First-principles data

| Crystal | Space group | System | Theory | Remark | Result | measured |
|---|---|---|---|---|---|---|
| monoclinic SnGe2Si3N8 | Pm, no. 6 | - | PBE0@PBE | - | calculated lowest direct band-gap energy E_dir 4.778 eV | - |
| CuGeSb2S5 | P3m1 | - | GGA-PBE | - | DOS within ~0.2 eV of E_F 0.465 states/eV per atom | - |
| cinnabar (HgS) | - | - | GLLB-SC | - | m_h* (harmonic average over directions) 1.330 m₀ | - |
| chalcopyrite MgSiSb2 | - | - | GGA-PBEsol | doubtful | direction-averaged optical dielectric constant 13.39; static refractive index n(0) averaged over directions 3.659 | - |
| RuIr2NbO8 | Cmmm | - | r²SCAN | - | calculated E_gap 0.00 eV | - |
| trigonal MgZn2O3 | P3m1, no. 156 | pressure: 8 GPa | rigid-ion Morse (force field) | - | volume per atom 11.2 Å^3/atom | - |
| L12 Mg3Sn | - | - | r²SCAN | - | DOS within ~0.2 eV of E_F 0.365 states/eV per atom; mean Fermi velocity ⟨v_F⟩ 9.918 10⁵ m/s | - |
| cubic perovskite PbSnO3 | Pm-3m | at 4 GPa, started as Pmmm | GGA-PBEsol | - | lattice parameter a 4.038 Å; ρ 9.430 g/cm3; mean nearest-neighbour distance 2.186 Å; minimum distance from Pb to any other atom 2.855 Å | PbSnO3 (phase not stated) at ambient pressure: density = 8.1 g/cm³ |
| trigonal HfTiTaN3 | P3m1, no. 156 | - | optB88-vdW | - | calculated E_gap 0.00 eV | - |
| trigonal WMoAl10 | P312, no. 149 | - | GGA-PBEsol | - | lattice parameter a 4.882 Å; c-axis lattice parameter 8.837 Å; ρ 5.003 g/cm3; mean nearest-neighbour distance 2.739 Å; shortest bond length from W to its first coordination sphere 2.739 Å; largest W–ligand distance in the first coordination shell 2.819 Å | - |
| orthorhombic ZnB4Ge | Pmmm, no. 47 | - | GGA-PBEsol | - | ρ 5.288 g/cm3; mean nearest-neighbour distance 1.996 Å; lattice parameter a 3.050 Å; cell length b 3.537 Å; c-axis lattice parameter 5.277 Å; average nearest-neighbor distance at the 12-coordinate Ge site 2.500 Å | - |
| orthorhombic HfZrNb2O8 | Pmm2, no. 25 | - | LDA | doubtful | DOS within ~0.4 eV of E_F 0.516 states/eV per atom | - |
| trigonal SnO2 | P3221, no. 154 | same cell size and shape as TiO2 | GGA-PBEsol | - | lowest optical phonon frequency at Γ (imaginary shown as negative) 79.62 1/cm | - |
| monoclinic Ga8Se5S3 | Cm, no. 8 | - | PBE+D3(BJ) | - | volume per atom 23.5 Å^3/atom | - |
| tetragonal TiNbCo6 | P4/mmm, no. 123 | - | r²SCAN | - | calculated E_gap 0.00 eV | - |
| monoclinic W2TeO9 | Cm, no. 8 | - | HSEsol | - | calculated E_gap 2.78 eV | - |
| monoclinic TiSiO4 | C2, no. 5 | pressure: 4 GPa | vdW-DF-cx | - | volume per atom 13.9 Å^3/atom | - |
| Ge-III | - | under uniaxial strain of +1.5% in the [110] direction, other dimensions fixed | GGA-PBE | - | calculated E_gap 0.19 eV | - |
| cubic Cr3Si | Fm-3m, no. 225 | biaxially strained by +3% in the (110) plane, cell otherwise fixed | revPBE | doubtful | net spin moment 0.50 μB per atom | - |
| orthorhombic HfTiB2 | Pmc21, no. 26 | +2% [100] uniaxial strain | GGA-PBEsol | - | lattice parameter a 3.182 Å; cell length b 4.718 Å; c-axis lattice parameter 6.256 Å; ρ 8.768 g/cm3; mean nearest-neighbour distance 2.135 Å; shortest bond length from B to its first coordination sphere 1.867 Å | - |
| tetragonal V2O5 | I4/mmm, no. 139 | same cell size and shape as Ta2O5 | GGA-PBEsol | - | mean nearest-neighbour distance 1.908 Å; average nearest-neighbor distance at the 5-coordinate V site 1.918 Å | - |
| NiZnGe2O6 | C2/c | - | r²SCAN | - | net spin moment 0.20 μB per atom | - |
| Zn2SeTe | P-4m2 | - | GGA-PBEsol | - | volume per atom 25.0 Å^3/atom | - |
| tetragonal Li4AsH | I41/a, no. 88 | -1.5% [001] uniaxial strain | revPBE | - | calculated E_gap 0.97 eV | - |